DFT results

DFT-r2SCAN predicts that the (100) surface of orthorhombic O5SrTi2 in Cmcm (top layer O5SrTi2, then O5SrTi2, from the bulk band edges) has an EA of 2.94 eV. r²SCAN+U gives the (100) surface of rock-salt MnO in Fm-3m (top layer MnO, then MnO, from the bulk band edges) an EA of 2.17 eV. DFT-r2SCAN gives the (101) surface of Na6(PO4)2·H2O in C2/c (ending in NaO over Na, from the bulk band edges) an EA of 0.48 eV. DFT-HSE06 gives the (101) surface of monoclinic Mg2Te3Zn in Cc (top layer Mg2Te3Zn, then Mg2Te3Zn, from the bulk band edges) an EA of 3.17 eV. r²SCAN+rVV10 gives the (111) surface of tetragonal ordered Ba0.75Sr0.25S in P4/mmm (top layer BaS, then BaS and SrS, from the bulk band edges) an EA of 2.12 eV. DFT-r2SCAN predicts that the (0001) surface of ilmenite-type O3SiZn in R-3 (top layer Zn, then 3 O, from the bulk band edges) has an EA of 1.44 eV. DFT-r2SCAN predicts that the (101) surface of monoclinic Al2Ca3N4 in C2/c (top layer Al, then N, from the bulk band edges) has an EA of 0.20 eV. DFT-r2SCAN predicts that the (11-20) surface of rhombohedral Ba3MgO6Pt in R-3c (top layer 2 Ba, then 2 O, from the bulk band edges) has an EA of -0.21 eV.